formula & space group & system & theory & remark & surface formation energy [J m⁻²] & experiment \\
\hline
SrCu2O3 & Pmmn & (100) surface, 4.0 Å film & MACE-MPA-0 (machine-learned potential) & - & 0.84 & - \\
(010) ordered NbAs$_{0.5}$P$_{0.5}$ surface & Imm2, orthorhombic & 5.1-Å-thick slab & PBEsol & - & 2.78 & - \\
(10$\bar{1}$0) 3R-copper indium oxide surface & - & 5.7-Å-thick slab & LDA & doubtful: it includes the strain energy of another functional's geometry & 1.48 & - \\
(0001) Hf$_3$Sb surface & P6$_3$/mmc, hexagonal & 10.3-Å-thick slab & PBE & - & 1.11 & - \\
indium monoantimonide (InSb) & Imm2, orthorhombic & (100) facet, 11.2-Å-thick slab & PBE & doubtful: it includes the strain energy of another functional's geometry & 0.29 & - \\
Na2HgO2 & I4/mmm & (100) surface, 3.5 Å film & PBE & - & 0.33 & - \\
(100) Ca$_4$OP$_2$ surface & I4/mmm, tetragonal & 9.0-Å-thick slab & PBE+D3(BJ) & doubtful: it includes the strain energy of another functional's geometry & 1.07 & - \\
(0001) AgTi$_3$ surface & P6$_3$/mmc, hexagonal & 7.2-Å-thick slab & LDA & doubtful: it includes the strain energy of another functional's geometry & 1.97 & - \\
(010) α-AlHO$_2$ surface & - & 7.1-Å-thick slab & PBEsol & - & 1.83 & AlHO2 (boehmite, Cmcm): mean surface energy 0.5 J/m² \\
(010) ordered Zr$_{0.5}$Hf$_{0.5}$O$_2$ surface & P2$_1$/m, monoclinic & 5.2-Å-thick slab & PBE & doubtful: it includes the strain energy of another functional's geometry & 1.61 & - \\
(010) ordered Cd$_{0.5}$Zn$_{0.5}$O surface & Pmc2$_1$, orthorhombic & 12.1-Å-thick slab & MACE-MPA-0+D3(BJ) (machine-learned potential) & - & 1.00 & - \\
InGaSe3 & R3c & (11-20) surface, 6.8 Å film & PBE & - & 0.13 & - \\